ωB97M-V//r2SCAN+rVV10 gives SiHCl$_{3}$ adsorbed on amorphous Al$_{2}$O$_{3}$ with 7.2 F per nm² (associative (non-dissociative) adsorption at 0.90 nm⁻²) (remark: not checked against measurements; one small patch, and a learned potential made the glass; the surface is metastable, as it has a lower form; at best metastable, as a reacted form is lower in r2SCAN+rVV10) an adsorption energy (negative if bound) of -0.74 eV. hybrid DFT (HSE06) gives a vanadium-on-B substitution in zinc-blende BN (charge +1, spin 1/2, about D2d symmetry, nucleus: V with 4 N at 1.79 Å, part of the defect and with the most spin) (remark: transition-metal guests' couplings missed their lab check; the orbital term is left out, and may be large) an axial ⁵¹V hyperfine coupling b (A∥ = a + 2b) of -101 MHz. PBEsol ΔSCF on r2SCAN+rVV10 geometries predicts that a C atom (bonded to 2 H, C and Al; C-C 1.54 Å, C-Al 1.97 Å; one of 2 alike) of intact adsorbed AlEt3 on β-Si$_{3}$N$_{4}$(0001) (6.0 OH/nm², 6.0 NH/nm²) (adsorbate coverage of 0.67 per nm²) (remark: not checked against measurements; the surface is metastable, as it has a lower form) has a core-level C 1s binding-energy shift (relative to C bonded to 2 H, C and Al in gaseous AlEt3) of -1.19 eV. DD-PBE0 on HSE06 geometries gives the Li-Ca pair (Li$_{Al}$–Ca$_{Al}$) in w-AlN (charge 0, spin 1/2, about C1 symmetry, nucleus: Ca with 5 N at 2.21 to 2.89 Å, part of the defect, 2.48 Å from the atom with the most spin) a quadrupole coupling eQVzz/h of ⁴³Ca of -1.58 MHz and a net spin on the atom (in its Voronoi cell) of 0.013 electrons.